Calculated properties

Compound  Space group  Method  Calculated band gap with spin-orbit coupling [eV]
hexagonal Zr₄AuGaN₂  P6̄m2, no. 187  DFT-r2SCAN  0.00
Pd6Ag5Sn  P2/m  DFT-r2SCAN  0.00